PBEsol predicts that V<sub>Te</sub><sup>0</sup> in ordered GeS<sub>0.5</sub>Te<sub>0.5</sub> (space group Cc, #9) (relative to the pure elements, supercell of 32 atoms) has a formation energy of 1.68 eV. HSE06+D3(BJ) gives neutral vanadium on the W site (site 2 of 2) in W<sub>2</sub>V<sub>2</sub>S<sub>7</sub>Se (space group P3m1, #156) (relative to the pure elements, supercell of 36 atoms) (remark: doubtful: it includes the strain energy of another functional's geometry) a formation energy of 0.03 eV.